TaNbN2 (P-6m2) was studied in DFT (PBEsol), where its c13 equals 179.5 GPa, its c33 equals 660.6 GPa, its c44 equals 212.8 GPa, its Hill-averaged Poisson ratio equals 0.242, its isotropic aggregate VP equals 7.300 km s⁻¹ and its shear sound speed (polycrystalline) equals 4.260 km s⁻¹. TaRuCo2 (P4/mmm) was studied in DFT (PBEsol), where its c13 equals 203.9 GPa, its c33 equals 411.9 GPa, its c44 equals 188.2 GPa, its direction-averaged Drude plasma frequency equals 5.272 eV, its basal-plane Drude plasma energy ħω_p equals 5.049 eV and its c-axis Drude plasma frequency equals 5.692 eV. Within DFT-LDA, HgZnS2 (P63mc) is found to have a c13 of 52.29 GPa, a c33 of 127.3 GPa, a c44 of 18.33 GPa, a Hill-averaged Poisson ratio of 0.361, an isotropic aggregate VP of 3.979 km s⁻¹ and a shear sound speed (polycrystalline) of 1.855 km s⁻¹. lithium bismuthate (LiBiO3) (R-3) was studied in DFT (PBEsol), where its c13 equals 19.14 GPa, its c33 equals 83.56 GPa, its c44 equals 7.10 GPa and its Hill-averaged Poisson ratio equals 0.361. Within DFT (PBE), MgLiP (P-62m) is found to have a c13 of 22.02 GPa, a c33 of 148.7 GPa and a c44 of 33.54 GPa. Li2TaPO6 (R-3) was studied in DFT (PBE), where its c13 equals 139.7 GPa, its c33 equals 311.4 GPa, its c44 equals 151.0 GPa, its Hill-averaged Poisson ratio equals 0.224, its isotropic aggregate VP equals 7.747 km s⁻¹ and its shear sound speed (polycrystalline) equals 4.618 km s⁻¹. Within DFT (PBE), delta-WN (P-6m2) is found to have a c13 of 257.1 GPa, a c33 of 694.0 GPa, a c44 of 108.8 GPa, a Hill-averaged Poisson ratio of 0.308, an isotropic aggregate VP of 6.122 km s⁻¹ and a shear sound speed (polycrystalline) of 3.224 km s⁻¹. MgInAlO4 (R3m) was studied in DFT (PBEsol), where its c13 equals 113.9 GPa, its c33 equals 264.9 GPa, its c44 equals 69.46 GPa, its Hill-averaged Poisson ratio equals 0.322, its isotropic aggregate VP equals 7.229 km s⁻¹ and its shear sound speed (polycrystalline) equals 3.703 km s⁻¹.